crystal & case & method & remark & result \\
\hline
amorphous-phase InGaZnO4 & O atom (bonded to 2 In and 1 Ga; 3.79 Å from the defect) at an O vacancy holding two H (charge +2; as one H on metal and a hydroxyl; the missing O was bonded to 3 In; nearest metals In at 2.0 Å, In at 2.1 Å, In at 2.3 Å, Zn at 3.1 Å and In at 3.2 Å) & DFT (r2SCAN) & such values missed their lab check; a learned potential made the glass & C_Q (e²qQ/h) of ¹⁷O 5.89 MHz; quadrupolar asymmetry parameter ηQ 0.36 \\
amorphous In-Ga-Zn-O (In:Ga:Zn = 3:1:1) & O atom (bonded to 2 In and 2 Ga; 3.98 Å from the defect) at interstitial H (charge -1; as a hydroxyl; nearest metals In at 2.7 Å, In at 2.7 Å, In at 2.9 Å, In at 3.0 Å and Ga at 3.0 Å) & HSE06 on r2SCAN geometries & such values missed their lab check; a learned potential made the glass; metals trap two of the electrons, and in HSE06 such forms are almost never as stable as charge +1 & C_Q (e²qQ/h) of ¹⁷O 2.98 MHz \\
amorphous In-Ga-Zn-O (In:Ga:Zn = 1:4:1) & O atom (bonded to 3 Ga; 3.51 Å from the defect) at interstitial H (charge +1; as a hydroxyl; nearest metals Ga at 2.5 Å, In at 2.7 Å, Ga at 2.8 Å, In at 3.1 Å and Ga at 3.2 Å) & LAK on r2SCAN geometries & such values missed their lab check; a learned potential made the glass & C_Q (e²qQ/h) of ¹⁷O 6.13 MHz \\
amorphous In-Ga-Zn-O (In:Ga:Zn = 2:1:1) & O atom (bonded to 1 In and 2 Ga; 3.27 Å from the defect) at an O vacancy (charge +2; the missing O was bonded to 1 In, 1 Ga and 1 Zn; nearest metals Ga at 2.1 Å, Zn at 2.1 Å, In at 2.3 Å, In at 3.7 Å and In at 3.8 Å) & HSE06 on r2SCAN geometries & such values missed their lab check; a learned potential made the glass & C_Q (e²qQ/h) of ¹⁷O 4.42 MHz \\
amorphous-phase In2O3 & O atom (bonded to 4 In; 3.91 Å from the defect) at an O vacancy (charge 0; the missing O was bonded to 3 In; nearest metals In at 1.8 Å, In at 1.8 Å, In at 2.5 Å, In at 3.4 Å and In at 3.7 Å) & HSE06 on r2SCAN geometries & such values missed their lab check; a learned potential made the glass & C_Q (e²qQ/h) of ¹⁷O -1.95 MHz \\
amorphous In-Ga-Zn oxide (In:Ga:Zn = 10:1:1) & O atom (bonded to 4 In; 2.90 Å from the defect) at interstitial H (charge -1; as a hydroxyl; nearest metals In at 2.6 Å, Zn at 2.6 Å, In at 2.7 Å, In at 2.8 Å and Zn at 2.9 Å) & LAK on r2SCAN geometries & such values missed their lab check; a learned potential made the glass; it may ionize in a larger cell; metals trap two of the electrons, and in HSE06 such forms are almost never as stable as charge +1 & C_Q (e²qQ/h) of ¹⁷O 3.53 MHz \\
amorphous Ga-Zn-O with Ga:Zn = 1:5 & O atom (bonded to 4 Zn; 3.34 Å from the defect) at an O vacancy holding one H (charge +1; as H on metal; the missing O was bonded to 4 Zn; nearest metals Zn at 1.8 Å, Zn at 1.9 Å, Zn at 1.9 Å, Zn at 2.7 Å and Ga at 3.8 Å) & LAK on r2SCAN geometries & such values missed their lab check; a learned potential made the glass; the sign means little, as η is near 1 & C_Q (e²qQ/h) of ¹⁷O -1.86 MHz \\
amorphous In-Zn oxide (In:Zn = 1:2) & O atom (bonded to 1 In and 3 Zn; 3.19 Å from the defect) at interstitial H (charge -1; as a hydroxyl; nearest metals In at 2.6 Å, Zn at 2.7 Å, In at 2.8 Å, Zn at 2.8 Å and Zn at 2.9 Å) & DFT (r2SCAN) & such values missed their lab check; a learned potential made the glass; metals trap two of the electrons, and in HSE06 such forms are almost never as stable as charge +1; includes a lasting rearrangement of the glass & C_Q (e²qQ/h) of ¹⁷O -2.32 MHz; quadrupolar asymmetry parameter ηQ 0.53 \\
amorphous In-Ga-Zn-O (In:Ga:Zn = 1:2:1) & O atom (bonded to 1 In, 2 Ga and 1 Zn; 2.93 Å from the defect) at interstitial H (charge -1; as H on metal; nearest metals Ga at 1.6 Å, Zn at 2.1 Å, Ga at 2.7 Å, Ga at 3.1 Å and Ga at 3.2 Å) & HSE06 on r2SCAN geometries & such values missed their lab check; a learned potential made the glass; usually not the lowest form at this charge; includes a lasting rearrangement of the glass & C_Q (e²qQ/h) of ¹⁷O -2.76 MHz \\
amorphous In-Ga-Zn-O (In:Ga:Zn = 4:2:3) & O atom (bonded to 2 In and 2 Zn; 3.01 Å from the defect) at an O vacancy (charge +2; the missing O was bonded to 2 In, 1 Ga and 1 Zn; nearest metals Zn at 1.8 Å, Ga at 2.5 Å, In at 2.6 Å, In at 2.7 Å and Zn at 3.5 Å) & HSE06 on r2SCAN geometries & such values missed their lab check; a learned potential made the glass; the structure isn't a minimum in HSE06 & C_Q (e²qQ/h) of ¹⁷O 2.35 MHz \\
amorphous-phase Ga2O3 & O atom (bonded to 3 Ga; 3.67 Å from the defect) at an O vacancy holding one H (charge -1; as H on metal; the missing O was bonded to 3 Ga; nearest metals Ga at 1.8 Å, Ga at 1.9 Å, Ga at 2.4 Å, Ga at 3.3 Å and Ga at 3.6 Å) & LAK on r2SCAN geometries & such values missed their lab check; a learned potential made the glass; metals trap two of the electrons, and in HSE06 such forms are almost never as stable as charge +1 & C_Q (e²qQ/h) of ¹⁷O 3.82 MHz \\
amorphous In-Ga-O with In:Ga = 1:1 & O atom (bonded to 1 In and 2 Ga at 1.83 to 2.07 Å), undefected host, quenched structure no. 2 & HSE06 on r2SCAN geometries & such values missed their lab check; a learned potential made the glass & C_Q (e²qQ/h) of ¹⁷O 5.92 MHz \\
amorphous In-Ga-Zn oxide (In:Ga:Zn = 2:2:1) & O atom (bonded to 1 In and 2 Ga; 2.40 Å from the defect) at interstitial H (charge +1; as a hydroxyl; nearest metals Ga at 2.4 Å, In at 2.5 Å, Ga at 2.5 Å, Zn at 2.6 Å and Ga at 2.9 Å) & LAK on r2SCAN geometries & such values missed their lab check; a learned potential made the glass & C_Q (e²qQ/h) of ¹⁷O 4.30 MHz \\
amorphous Ga-Zn-O with Ga:Zn = 2:1 & O atom (bonded to 1 Ga and 2 Zn; 3.15 Å from the defect) at an O vacancy (charge 0; the missing O was bonded to 1 Ga and 2 Zn; nearest metals Zn at 1.3 Å, Ga at 1.8 Å, Zn at 2.8 Å, Ga at 3.0 Å and Zn at 3.1 Å) & DFT (r2SCAN) & such values missed their lab check; a learned potential made the glass; includes a lasting rearrangement of the glass & C_Q (e²qQ/h) of ¹⁷O -4.33 MHz; quadrupolar asymmetry parameter ηQ 0.77 \\
amorphous In-Ga-Zn-O (In:Ga:Zn = 1:1:4) & O atom (bonded to 4 Zn at 1.97 to 2.07 Å), undefected host, quenched structure no. 3 & DFT (r2SCAN) & such values missed their lab check; a learned potential made the glass; the sign means little, as η is near 1 & C_Q (e²qQ/h) of ¹⁷O 3.31 MHz; quadrupolar asymmetry parameter ηQ 0.97 \\